Computed values

AuZn5 [P-62m]
functional: MACE-MPA-0 (machine-learned potential)
incompressibility: 87 GPa